compound, space group, case, method, remark, result
monoclinic GaAl7N8 (gallium aluminum nitride), "Cm, #8", "Ca at the Ga position (Ca_Ga), ordered alloy", DD-RSH-CAM, a lower state may be missing; this method missed its lab check, transition level ε(2+/1+) measured from the VBM 0.43 eV; transition level ε(2+/1+) measured down from the CBM 5.55 eV; transition level ε(1+/0) measured from the VBM 1.04 eV; transition level ε(1+/0) measured down from the CBM 4.95 eV; transition level ε(0/1−) measured from the VBM 1.67 eV; transition level ε(0/1−) measured down from the CBM 4.32 eV
"aniline adsorbed on fluorinated wurtzite ZnO(0001), with 5.6 bridging F per nm²", -, "coverage 0.92 per nm², intact", r²SCAN+rVV10, the slab has an unscreened polarization field; a bond of the surface opens, "length of the shortest adsorbate-to-surface C-Zn bond 2.38 Å; length of the shortest adsorbate-to-surface N-Zn bond 2.14 Å; N-H(ads)···F hydrogen bond length (shortest, H···F) 1.65 Å; largest Δr(N–H) upon adsorption 0.034 Å; largest Δd(C-C) on adsorption 0.016 Å; largest Δr(C–N) upon adsorption 0.011 Å"
BAs, F-43m, "in biaxial tension in (100), equal strains in the plane, free along its normal", r²SCAN, -, in-plane Cauchy stress (σ1 + σ2)/2 under 24% biaxial strain 30.1 GPa; in-plane Cauchy stress (σ1 + σ2)/2 under 26% biaxial strain 30.0 GPa; in-plane Cauchy stress (σ1 + σ2)/2 under 28% biaxial strain 29.3 GPa
hexagonal ruthenium, "P63/mmc, #194", "Mn impurity on the (0001) surface, Mn substituting for a step-edge Ru atom at the close-packed A step (square microfacet), one per 8.1 Å of step, unreconstructed vicinal (01-19) surface, alternating A and B steps, mean terrace width 10.5 Å", RPBE on rescaled PBEsol geometries, -, "Mn site moment, m(Mn) 3.6 μ_B"
HZO, "Pc, #7", "vacancy-Mg pair (V_O–Mg_Hf), on the O sublattice with 2 Hf and 2 Zr neighbours, average bond length 2.19 Å, total magnetization 1 μB for q = -1 and 0 μB for q = -2, in a metastable structure at q = -1", r²SCAN, such energies were too low in their lab check, "vertical PL energy, conduction band electron captured by the defect at q = -1 0.10 eV; vertical photoionisation energy for electron release from charge state -2 1.75 eV"
CNH* on Si/Ti-terminated Ti5Si3(0001), -, -, rev-vdW-DF2, the program warned about an electronic state; an adsorbed atom has sunk below the surface, maximum harmonic vibrational wavenumber of the adsorbate 2352 cm⁻¹
triclinic Ge4Se3S, "P-1, #2", "I at the Se position (I_Se), ordered alloy, Wyckoff position 2i, CN = 3 (Ge), d_avg = 2.57 Å, Δμ = 0 relative to the pure elements", r²SCAN+rVV10 with HSE06 band edges, not checked against measurements, E_form (EF at midgap) 0.98 eV; ground-state defect charge for EF − EV = Eg/2 1 e
NiSi, Pnma, "Nb migration by the interstitial mechanism, axes b < a < c", r²SCAN, "not checked against measurements; the whole cell distorts, so it may depend on the cell's size", "diffusion barrier along [010] 2.50 eV; in-plane migration barrier, (001) plane 2.66 eV; Em (3D) 2.84 eV; transition-state solution energy of Nb, highest saddle, vs. elemental bulk Nb 4.99 eV; direct interstitial hopping barrier (no intermediate substitutional configuration) 1.47 eV"
wurtzite gallium nitride, "P63mc, #186", "Be-As pair (Be_Ga–As_N), charge 0, spin 1/2, about Cs symmetry, nucleus: N with 1 Be at 1.73 Å and 3 Ga at 1.94 to 1.98 Å, 3.02 Å from the atom with the most spin", HSE, -, isotropic hyperfine parameter A_iso of ¹⁴N 10.8 MHz; ¹⁴N dipolar HFCC A_dip (A∥ = A_iso + 2A_dip) 3.69 MHz; Voronoi spin population of the atom 0.070 electrons; s contribution to the site's PAW-sphere spin magnetisation 0.004 electrons; PAW-sphere p spin population of the atom 0.049 electrons
wurtzite Al0.75Sc0.25N with Mg on 2.08% of the cation sites and Si on 2.08% of the cation sites, -, "stress-free, one quasi-random Al34Sc12SiMgN48 cell, lowest unconstrained path found for polarization reversal in 48 formula units", DFT-LDA, not checked against measurements, polarization switching barrier 74.0 meV per formula unit
Au on Si's site near the interface of SiO2 on Si(001), -, 3.6 Å into the Si from interface 1, HSE, one site in one model, (+1/0) charge transition level above the Si VBM 0.06 eV; (0/-1) charge transition level above the Si VBM 0.47 eV
MoP(PF3)3 adsorbed on Mo/N-terminated β-Mo2N(001), -, -, r²SCAN+rVV10//rev-vdW-DF2, "the same calculation in rev-vdW-DF2 missed its lab check; some starts fell apart, so it may be short-lived", "formation energy (reference phases: Mo(s), HF(g), PH3(g), H2(g)) -10.86 eV"
CO* → C* + O* on CO-precovered Ir(111) (7.8 CO/nm²), -, surface cell area 1.03 nm², RPBE//rev-vdW-DF2, "the layer rearranges into a higher form than its reference, and a lower one may exist", "activation energy from the adsorbed reactant 3.65 eV; activation barrier for the back reaction starting from separately adsorbed products 1.84 eV; ETS − E(gas-phase reactant) 2.69 eV; change in apparent activation energy relative to the clean surface, both measured from the gas phase 1.00 eV"
low quartz (silica), -, "Cu-C pair (Cu_i–C_O), charge +2, spin 1/2, about C1 symmetry, nucleus: C with 2 Si at 1.84 to 1.85 Å and 1 Cu at 2.11 Å, part of the defect and with the most spin", DD-PBE0 on HSE06 geometries, may be spin-contaminated, A_iso(¹³C) 101 MHz; b(¹³C) (where A∥ = a + 2b) -65.7 MHz; Voronoi spin population of the atom 1.451 electrons
(100) surface of Si0.5Ge0.5 in the 2×1 reconstruction with one H at each end of every dimer, -, "etch step (*Ge)(*Si)Ge(OH)2 + H2O(g) + H2O(g) → (*Si)Ge(OH)3 + *GeH + H2O(g) (H2O breaking the Ge-Ge back bond, with a second H2O as the proton's relay; once the site has reacted with 1 H2O), reacting Ge with initial Ge–O 1.79, 1.80 Å, Ge–Si 2.40 Å and Ge–Ge 2.44 Å, 2.44 Å bond cleaved, 1.22 nm² supercell", HSE06-D3(BJ)//r²SCAN+rVV10 with a ωB97M-V cluster correction, not checked against measurements; one random arrangement of the alloy, total adsorption energy of the two co-adsorbed reactants (negative for exothermic adsorption) -1.00 eV; energy of the separated products relative to the separated reactants 0.22 eV; energy of the adsorbed products relative to the separated reactants -0.20 eV; energy required to desorb the volatile reaction product 0.42 eV
AuAl2, Fm-3m, "Pd migration by the vacancy mechanism, on Al's site, paired with a vacancy of Al", r²SCAN, -, "net atomic charge of Pd from Bader analysis, lowest-energy state -0.94 e; μ(Pd) in the lowest-energy state 0 μ_B; relaxation volume Ω_rel of the lowest-energy state -3.7 Å3; shortest Pd-Al distance in the lowest-energy state 2.65 Å; shortest Pd-Au distance in the lowest-energy state 2.92 Å"
4H-SiC (space group P6₃mc) with 1.56% of the Si atoms replaced by Mg (7.6×10²⁰ cm⁻³), -, "ordered neutral k-site dopants, 4 C neighbors, undoped-host lattice (r2SCAN), site sym. 3m, w/o SOC", HSE06 on r²SCAN geometries, "not checked against measurements; another form is close in energy, and other methods may prefer it; other states lie between the host-like edges", calculated change in the gap between the host-like VBM and CBM on doping 0.064 eV; calculated gap between occupied and unoccupied bands of the doped supercell at the sampled k-points 0.002 eV
the aqueous cleavage of the Zr-O bond of Zr(OH)3-OZr(OH)3 (a cluster model of ZrO2) by H2SO4, -, "3 further explicit waters, etchant at 1 mol/L, its parts already together, a path on which the metal first binds the new group", ωB97M-V/C-PCM//B3LYP-D4, "this method missed its lab check; the change with temperature is unreliable; the metal has fewer neighbors than in many solids, so may react far more easily than its film; the metal may hold too few waters; ωB97M-V's barriers on metals are below measured ones; forms with a further bridge, which can be much lower, were left out", lg(k/s⁻¹) per bond from Eyring theory at 80 °C and c(preassociated etchant) = 1 mol/L 2.7; lg(k/s⁻¹) per bond from Eyring theory at 160 °C and c(preassociated etchant) = 1 mol/L 4.7
H-terminated Ge(111) (one H per surface Ge atom), -, "etch step (*Ge)GeHCl2 → *GeH + GeCl2(g) (GeCl2 leaving), 1.25 nm² surface cell", transition-state theory on RPBE//r²SCAN+rVV10, r2SCAN+rVV10 missed its lab check on barriers, log₁₀[k(25 °C)/s⁻¹] for the barrier-crossing step -10.8; log₁₀[k(250 °C)/s⁻¹] for the barrier-crossing step -0.7; log₁₀[k(600 °C)/s⁻¹] for the barrier-crossing step 4.8
the aqueous oxidation of the Ga-P bond of Ga(OH)2(H2O)-PH2 (a cluster model of GaP) by Cl2, -, "3 further explicit waters, etchant at 1 mol/L, multistep oxidation", PBE0-D3(BJ)/SMD//B3LYP-D4, "this method missed its lab check; rough, as its top isn't a saddle; the metal has fewer neighbors than in many solids, so may react far more easily than its film; the metal may hold too few waters; ωB97M-V's barriers on metals are below measured ones", Gibbs energy of activation at 25 °C taken as the largest increase from the reactants or any preceding minimum 4.7 kJ mol⁻¹; log10 of the pseudo-first-order Eyring rate constant per bond in s⁻¹ at 25 °C and 1 mol/L etchant 12.0
tetragonal P4mm PbZr0.5Ti0.5O3(001) slab between two Rh-terminated RhAl(001) contacts held at the same potential, -, "16 cation planes thick, ending in (Zr,Ti)O2 below and PbO above, ordered alloy, CsCl-type RhAl strained to fit the film, abrupt single-domain model, polarized toward the top interface", LDA on r²SCAN+rVV10 geometries, not checked against measurements; the electrode is strained by up to 5.2%, internal electric field along the film normal (positive along the polarization) -1.4 MV/cm
hexagonal titanium silicon carbide, "P63/mmc, #194", "vacancy-mediated Au diffusion, substitutional on the Si site, paired with V_Si", optB86b-vdW on r²SCAN geometries, not checked against measurements; activation energies built on it missed their lab check, "in-plane migration barrier, (001) plane 0.59 eV; highest saddle-point energy for solute jumps, relative to the most stable solute–vacancy pair 0.22 eV"
4H-silicon carbide, -, "Rh at the C position (Rh_C), 4H polytype, C k site, charge state -1, Rh relaxed off-site, free-carrier scattering neglected, directionally averaged", PBEsol (partly with r²SCAN force constants) + T-matrix and Boltzmann transport, "the same calculation in r2SCAN missed its lab check on dopants that give free carriers; the defect's scattering is probably a little low; from a small supercell, whose images affect the defect strongly", lattice thermal conductivity at 300 K for a defect concentration of 1 × 10¹⁷ cm⁻³ 418 W/m-K; κL at 300 K with 1 × 10¹⁸ defects/cm³ 379 W/m-K; lattice heat conductivity for 1 × 10¹⁹ defects per cubic centimeter at 300 K 276 W/m-K; lattice thermal conductivity at 300 K for a defect concentration of 1 × 10²⁰ cm⁻³ 133 W/m-K
bare Cu(111), -, "C atom (in CO; bonded to O, and to 3 Cu of the surface) of the adsorbed product of the step CoCp(CO)2 → Co(C5H5)(CO)* + CO*, coverage 1.14 per nm²", PBEsol ΔSCF on r²SCAN+rVV10 geometries, "its lab check passed, but had no case like this; not fully relaxed in its magnetic state; the product may have lower forms", "C 1s core-level binding energy (CLBE, Fermi-level reference, aligned to one measured peak) 285.79 eV"
the gas-phase oxidative addition RhCp(CO) + HF → RhHCpF(CO), -, -, CCSD(T)//ωB97X-D3(BJ), "the same calculation in ωB97M-V missed its lab check on activation energies; its basis overbinds saddles with such heavy atoms, so the barrier is probably too low", enthalpy of the singlet transition state relative to the separated reactants at 298 K 9.6 kJ mol⁻¹
gaseous MoF(OH), -, name: fluoro(hydroxo)molybdenum, G0W0@ωB97X-D3(BJ)//ωB97X-D3(BJ), not checked against measurements, "vertical ionization energy from occupied level 7 (counted from the HOMO, degenerate levels as one) 13.9 eV; vertical ionization energy from occupied level 8 (counted from the HOMO, degenerate levels as one) 14.4 eV; vertical ionization energy from occupied level 9 (counted from the HOMO, degenerate levels as one) 14.8 eV; vertical ionization energy from occupied level 10 (counted from the HOMO, degenerate levels as one) 16.9 eV; vertical ionization energy from occupied level 11 (counted from the HOMO, degenerate levels as one) 30.4 eV; vertical ionization energy from occupied level 12 (counted from the HOMO, degenerate levels as one) 34.7 eV"
an O vacancy near the interface of amorphous HfO2 on amorphous Al2O3, -, "0.9 Å into the amorphous Al2O3 from interface 1, at a site bonded to 2 Al + 1 Hf", HSE, one site in one model, "integrated spin density in charge state +1 1 μ_B; minimum Al–Al distance across the vacancy (q = +1) 3.57 Å; Hirshfeld spin population of the most spin-polarized atom, Al, charge state +1 0.42 μ_B"
tetragonal hafnium silicate, "I41/amd, #141", Cu at the Hf position (Cu_Hf), DD-RSH-CAM, -, dNN(Cu–O) at q = +1 1.89 Å; displacement of Cu from the lattice site in charge state +1 0.47 Å; dNN(Cu–O) at q = -2 2.10 Å; displacement of Cu from the lattice site in charge state -2 0.06 Å; dNN(Cu–O) at q = -3 2.21 Å; displacement of Cu from the lattice site in charge state -3 0.00 Å
amorphous InGaZnO_x (In/Ga/Zn molar ratio 4/1/1), -, metal with a share of the trapped electrons at an O vacancy holding one H (charge -1; with two electrons trapped on metals), HSE06 ΔSCF on r²SCAN geometries, "not checked against measurements; a learned potential made the glass; without the cell's charged background, about 0.2 eV higher per unit of positive charge; most sites may ionize in a larger cell; some sites aren't minima in HSE06; some sites include a lasting rearrangement of the glass; most sites are probably less stable than at charge +1", "average In 3d chemical shift for indium bonded to 3 O (5 sites, relative to the mean indium binding energy in the defect-free film) -0.21 eV; average In 3d chemical shift for indium bonded to 4 O (18 sites, relative to the mean indium binding energy in the defect-free film) -0.40 eV; In 3d XPS binding energy shift from the indium average of the defect-free film, mean of the 4 sites coordinated to 4 O and 1 H -0.22 eV; average In 3d chemical shift for indium bonded to 5 O (4 sites, relative to the mean indium binding energy in the defect-free film) -0.25 eV"
bare TiO2 anatase (101) surface, -, "surface Ti atom (bonded to 5 O, and to S of the adsorbate; 0.7 Å below the adsorbate-free surface's top heavy atom) beside intact adsorbed H2S, surface coverage 0.86 nm⁻²", HSE06 ΔSCF on r²SCAN+rVV10 geometries, "its lab check passed, but had no case like this; less sure for a transition metal in a compound", Ti 2p3/2 core-level shift with respect to the substrate line -0.13 eV
"the aqueous conversion of [Zr(C6H5O)(OH)(H2O)6]²⁺ (dodecahedral, singlet, ligand bound by 1 phenolic O) to [Zr(C6H5O)(OH)(H2O)4]²⁺ (octahedral, singlet, ligand bound by 1 phenolic O)", -, "balanced by liquid water; ligand, in any protonation state: phenolate", ωB97M-V/SMD//B3LYP-D4 with no outer waters, not checked against measurements, standard free energy change ΔG° at 25 °C 1.8 kJ mol⁻¹
cubic strontium fluoride, "Fm-3m, #225", "CaF2 prototype, tensile axis ∥ [110], all other σij = 0", r²SCAN, past the first instability in r2SCAN, "lowest phonon frequency at 15% tensile strain (small-supercell wavevectors, translational modes excluded, negative if imaginary) -1.19 THz; lowest phonon frequency at 17.5% tensile strain (small-supercell wavevectors, translational modes excluded, negative if imaginary) -2.34 THz; lowest phonon frequency at 20% tensile strain (small-supercell wavevectors, translational modes excluded, negative if imaginary) -2.98 THz"